Calculated properties

Calculations on Y-O bond breaking by H<sub>3</sub>PO<sub>4</sub>(aq) in Y<sub>2</sub>O<sub>3</sub> modeled as an Y(OH)<sub>2</sub>(H<sub>2</sub>O)-OY(OH)<sub>2</sub>(H<sub>2</sub>O) cluster (3 further explicit waters, etchant at 1 mol/L, an alternative to the lowest path found, a path on which the metal first binds the new group) with ωB97M-V/SMD//B3LYP-D4 (remark: this method missed its lab check; rough, as a constrained structure stands in for a saddle; the metal has fewer neighbors than in many solids, so may react far more easily than its film; the metal may hold too few waters; ωB97M-V's barriers on metals are below measured ones; forms with a further bridge, which can be much lower, were left out) yield a Gibbs energy barrier at 25 °C (largest rise from the reactants or any minimum reached first) of 57.9 kJ/mol. With LC-ωPBE-D3(BJ)/SMD//B3LYP-D4, we obtain for the aqueous cleavage of the Si-O bond of Si(OH)3-OB(OH)3⁻ (a cluster model of borosilicate glass) by F⁻ (3 further explicit waters, etchant at 1 mol/L, an alternative to the lowest path found, associative path) (remark: this method missed its lab check; continuum solvation is poor at so high a charge) a Gibbs energy barrier at 25 °C (largest rise from the reactants or any minimum reached first) of 93.5 kJ/mol.